DFT results

VGaSi2 (C2) | r2SCAN | average volume per atom 14 A^3/atom
rhombohedral bismuth ferrite, (0001) slab | r2SCAN+U | surface energy σ 1.1 J m-2